Computed values

one HF molecule on free-standing monolayer h-BN with a four-atom pore (one N and its three nearest neighbours) whose 6 edge atoms are each terminated by one H, at the penetration transition state by HSE06-D3(BJ) on r2SCAN+rVV10 geometries -> computed Γ-point band gap (74-atom sheet supercell) 5.51 eV